Formula; Symmetry; System; Method; Remark; Result
YCuBC; No. 129; -; GGA-PBEsol; -; bulk modulus 149 GPa
FeCo5Zn2; I4/mmm; (100) surface, 5.9 Å film; HSE; doubtful: it includes the strain energy of another functional's geometry; surface energy 1.73 J/m²
Ca3Pt2Ga9; No. 12; tantalum-on-calcium substitution (16-fold site), 1 in 6; HSE12s; -; density of states within about 0.4 eV of the Fermi level 0.248 states/eV per atom
Au8Sn(0 0 1) slab; No. 139; 8.2 Å film; BEEF-vdW; -; work function 5.07 eV
GaAlIn3BP6; No. 8; -; PET-MAD-S 1.6+D3(BJ) (machine-learned potential); -; formation energy -0.31 eV per atom
WMo2VTe8; P-6m2; -; vdW-DF2; doubtful: the moment doesn't fit the electron count, so bands are partly filled on this k-mesh; largest spin moment on one atom 0.951 μB
Ti2RuSi2(1 0 0) slab; No. 127; 12.3 Å film; LDA; doubtful: it includes the strain energy of another functional's geometry; surface energy 2.63 J/m²
NiPdAuZn; No. 47; -; HISS; doubtful: the cell isn't fully relaxed; calculated band gap 0.00 eV